At the r²SCAN level, ordered Hf₀.₅Ti₀.₅Nb₄ (space group Cmmm, orthorhombic) (+3% biaxial strain in the (010) plane) shows a minimum optical phonon frequency ω_min at the Γ point (imaginary modes negative) of -29.79 cm-1.
According to r²SCAN, HOScSe (space group P2₁/m, monoclinic) (on the lattice of YHOSe) has a minimum optical phonon frequency ω_min at the Γ point (imaginary modes negative) of 76.80 cm-1, an average high-frequency dielectric constant of 6.092 and a polarization-averaged long-wavelength refractive index of 2.468.
According to r²SCAN, CuFr₅O₂Te (space group P4/mmm, tetragonal) (-2% biaxial strain in the (110) plane) has a minimum optical phonon frequency ω_min at the Γ point (imaginary modes negative) of 25.71 cm-1.
At the PET-OMat-S+D3(BJ) (machine-learned potential) level, the strontium tin iodide Sr₂SnI₆ (space group C2/m, monoclinic) (+3% biaxial strain in the (001) plane, other dimensions held) shows a minimum optical phonon frequency ω_min at the Γ point (imaginary modes negative) of 18.53 cm-1.